Calculated properties

Task: estimate the r2SCAN result for Ag1 Pt1 Zr1 [I4mm].
Answer: distance between the nearest zirconium and platinum atoms 2.80 Å and distance between the nearest zirconium and silver atoms 2.81 Å

Q: What does r2SCAN give for AuZn6Ga [P-1]?
A: The energy width ΔE of the hyperbolic window is 0.00 eV and the average interband ε₂ between 800 and 2500 nm is 41.

Q: What does r2SCAN give for Cs4Au3 [I-43d]?
A: The absorption cross section per unit volume of a small sphere in water from 400 to 700 nm is 3.3 μm²/μm³ and the absorption cross section per unit volume of a small sphere in water from 700 to 1350 nm is 17 μm²/μm³.

Q: What does r²SCAN+rVV10 give for C18 Ca1 [P-62m]?
A: The energy width ΔE of the hyperbolic window is 0.44 eV and the average interband ε₂ between 800 and 2500 nm is 7.7.

Task: estimate the r2SCAN result for ScHfInAl [P4mm].
Answer: 11 component of the elastic stiffness tensor in Voigt notation 140 GPa, 12 component of the elastic stiffness tensor in Voigt notation 63.4 GPa, 13 component of the elastic stiffness tensor in Voigt notation 69.2 GPa, 33 component of the elastic stiffness tensor in Voigt notation 143 GPa, 44 component of the elastic stiffness tensor in Voigt notation 75.8 GPa and 66 component of the elastic stiffness tensor in Voigt notation 44.4 GPa

Q: What does r²SCAN+SOC give for B3 H4 N1 O5 [C2/c]?
A: The spin-splitting energy ΔE (VB) is 0.00 meV, the valence-band linear Rashba/Dresselhaus spin-splitting coefficient is 0.00 eV Å, the SOC-induced conduction-band spin splitting is 0.00 meV and the conduction-band spin-splitting coefficient α is 0.00 eV Å.

Q: What does r2SCAN give for VMnFeGe [F-43m]?
A: The V 3d contribution to N(EF) in states per eV per V atom is 0.12, the Mn 3d contribution to N(EF) in states per eV per Mn atom is 0.068, the Fe 3d contribution to N(EF) in states per eV per Fe atom is 0.069, the Ge 4s contribution to N(EF) in states per eV per Ge atom is 0.00 and the Ge 4p contribution to N(EF) in states per eV per Ge atom is 0.003.

Task: estimate the r2SCAN result for Au8 Sb1 Zn2 [C2/m].
Answer: R(450 nm) 68 %, R(550 nm) 71 %, R(633 nm) 73 % and R(650 nm) 73 %

Task: estimate the r2SCAN result for La1 Pd1 Pt1 Y1 [Amm2].
Answer: average partial charge on lanthanum by Bader partitioning 1.42 e, average partial charge on yttrium by Bader partitioning 1.71 e, average partial charge on palladium by Bader partitioning -1.36 e and average partial charge on platinum by Bader partitioning -1.77 e

Task: estimate the r2SCAN result for Pd4 Sn3 Sr2 [Cmce].
Answer: formation energy per atom -0.71 eV/atom

Task: estimate the r2SCAN result for Cu1 Rh1 Ti4 [Cmmm].
Answer: ε1 at 633 nm -2.3 and imaginary dielectric function ε2(633 nm) 32

Q: What does r2SCAN give for Mn1 Na1 Sb1 [P4/nmm]?
A: The DOS effective mass md* of the conduction band is 2.3 mₑ, the effective DOS Nc (T = 300 K) is 8.7e+19 cm^-3, the ΔE to next CB (same spin) is 0.00 eV, the effective mass of a hole (m*h) is 0.63 mₑ, the mh* (DOS) is 2.4 mₑ and the effective density of states in the valence band at 300 K is 9.1e+19 cm^-3.

Task: estimate the r2SCAN result for B3 C2 La2 [P2/m].
Answer: magnetic moment 0.10 Bohr magnetons per atom

Q: What does r²SCAN+rVV10 give for Ag2 As1 In1 Se4 [P1]?
A: The mh at 4° to [100] is 0.26 mₑ, the hole effective mass at 13 degrees from the direction perpendicular to the ab plane is 0.87 mₑ and the hole effective mass mh* at 5° from the b* axis is 1.4 mₑ.

Q: What does HSE06 give for Mn5 O15 Sr6 [R32]?
A: The magnitude of the largest Mn magnetic moment within atomic spheres is 4.16 μB.

Q: What does r2SCAN give for Cu6OF11 [P1]?
A: The cell volume per atom is 11.2 Å3/atom.

Task: estimate the r2SCAN result for Ce2NpHfN4 [P2/m].
Answer: formation energy per atom -1.75 eV/atom

Task: estimate the r2SCAN result for Ag2Au2Zn [Cmc21].
Answer: main component Vzz of the EFG tensor at Zn 5.45 ×10²¹ V/m², EFG asymmetry parameter η at the Zn site 0.27, abs(CQ) for Zn 16.1 MHz and position of the highest-frequency peak in the zinc NQR spectrum 4.76 MHz

Task: estimate the r2SCAN result for Cr1 Pt1 Rh4 [Pmmm].
Answer: 11 component of the elastic stiffness tensor in Voigt notation 451 GPa, 12 component of the elastic stiffness tensor in Voigt notation 176 GPa, 13 component of the elastic stiffness tensor in Voigt notation 114 GPa, 22 component of the elastic stiffness tensor in Voigt notation 374 GPa, 23 component of the elastic stiffness tensor in Voigt notation 188 GPa and 33 component of the elastic stiffness tensor in Voigt notation 456 GPa

Q: What does r2SCAN give for Ga3 Si1 Y1 [C2/m]?
A: The 46 component of the elastic stiffness tensor in Voigt notation is 2.9 GPa.

Task: estimate the r2SCAN result for B4 Ti3 W1 [Pm].
Answer: average QTAIM atomic volume of Ti 9.1 Å³, average QTAIM atomic volume of W 15.2 Å³ and average QTAIM atomic volume of B 10.1 Å³

Q: What does r²SCAN shifted to the HSE06 gap give for Li7 Nb8 O24 [P1]?
A: The n∞ is 2.20, the high-frequency relative permittivity is 4.82, the index of refraction n for 589 nm light is 2.34, the long-wavelength birefringence is 0.139, the refractive-index anisotropy at 589 nm is 0.274 and the direct-transition absorption onset at α = 1 × 10⁴ cm⁻¹ is 2.27 eV.

Task: estimate the r2SCAN result for C2 Ga1 Hf4 Si1 [P-6m2].
Answer: R(450 nm) 44 %, R(550 nm) 48 %, R(633 nm) 53 % and R(650 nm) 53 %

Q: What does r2SCAN give for Ca1 N6 Y2 Zr3 [C2/m]?
A: The 11 component of the elastic stiffness tensor in Voigt notation is 419 GPa, the 12 component of the elastic stiffness tensor in Voigt notation is 94.7 GPa, the 13 component of the elastic stiffness tensor in Voigt notation is 102 GPa, the 22 component of the elastic stiffness tensor in Voigt notation is 405 GPa, the 23 component of the elastic stiffness tensor in Voigt notation is 113 GPa and the 33 component of the elastic stiffness tensor in Voigt notation is 393 GPa.